Computed values

We ran DFT (PBE) on rock salt titanium nitride (space group Fm-3m, cubic) and found that its density of states within about 0.2 eV of the Fermi level is 0.409 states/eV per atom and its mean Fermi velocity is 7.215 10⁵ m/s.